Compound & Case & Method & Remark & E_rem, lowest value among the sites found, any ligands sourced from the surface [eV] \\
\hline
restructured a-SiO₂ terminated by free OH after adsorption of 2.8 HF molecules per nm² & removal of one surface atom as H2O(g), 1.45 nm² cell & RPBE//r2SCAN+rVV10 & not checked against measurements; a rebuilt layer, which a real surface needn't reach; an upper bound; one patch of a glass that a learned potential made & 0.21 \\
clean Al(110) surface after uptake of 26.7 H atoms/nm² & removal of one surface atom as Al(g), 0.90 nm² cell & r2SCAN+rVV10 & not checked against measurements; a rebuilt layer, which a real surface needn't reach; an upper bound & 3.62 \\
clean Cu(111) surface after uptake of 9.1 F atoms/nm² & removal of one surface atom as CuF2(g), 0.66 nm² cell & RPBE//r2SCAN+rVV10 & not checked against measurements; an upper bound & 1.82 \\
hydroxylated m-ZrO₂(1̄11) (4.5 bridging OH/nm²) after adsorption of 4.5 HF/nm² & removal of one surface atom as ZrF4(g), 1.33 nm² cell & RPBE//r2SCAN+rVV10 & not checked against measurements; a rebuilt layer, which a real surface needn't reach; an upper bound & 3.35 \\
rearranged form of amorphous InGaZnO4 with OH, after replacing 3.4 OH per nm² by Br & removal of one surface atom as GaBr3(g), 1.16 nm² cell & r2SCAN+rVV10 & not checked against measurements; a rebuilt layer, which a real surface needn't reach; an upper bound; one patch of a glass that a learned potential made & 5.48 \\
Si(100)-p(2×2) + 6.8 HCl/nm², adsorbed on the bare buckled-dimer surface & removal of one surface atom as SiCl4(g), 1.18 nm² cell & RPBE//r2SCAN+rVV10 & not checked against measurements; a rebuilt layer, which a real surface needn't reach; an upper bound & 1.82 \\
amorphous HfO₂ with an initial OH coverage of 6.7 nm⁻², after substitution of 6.7 OH/nm² by F & removal of one surface atom as HfF4(g), 1.20 nm² cell & r2SCAN+rVV10 & not checked against measurements; a rebuilt layer, which a real surface needn't reach; an upper bound; one patch of a glass that a learned potential made & 6.18 \\
Ge(111), with one H on each top Ge atom, after replacing 7.2 H per nm² by I & removal of one surface atom as GeI(g), 1.25 nm² cell & rev-vdW-DF2//r2SCAN+rVV10 & not checked against measurements; an upper bound & 3.01 \\
Si₀.₅Ge₀.₅(100)-(2×1), initially with one H on each dimer atom, in which 3.3 H per nm² have been swapped for F & removal of one surface atom as GeF4(g), 1.23 nm² cell & RPBE//r2SCAN+rVV10 & not checked against measurements; an upper bound; one random arrangement of the alloy & 8.04 \\
(010) surface of β-Ga₂O₃, hydroxylated with 5.8 terminal and 5.8 bridging OH groups per nm², following adsorption of 1.5 HCl per nm² & removal of one surface atom as H2O(g), 1.37 nm² cell & r2SCAN+rVV10 & not checked against measurements; an upper bound & 1.12 \\
initially bare bixbyite Y₂O₃(111) surface at an adsorbed HF coverage of 3.1 nm⁻² & removal of one surface atom as H2O(g), 1.94 nm² cell & RPBE//r2SCAN+rVV10 & not checked against measurements; an upper bound & 0.84 \\
Ru(0001) precovered with 1/4 ML O in hcp hollow sites (2×2) after adsorption of 15.9 F atoms per nm² & removal of one surface atom as RuOF4(g), 1.01 nm² cell & RPBE//r2SCAN+rVV10 & not checked against measurements; a rebuilt layer, which a real surface needn't reach; an upper bound & 1.03 \\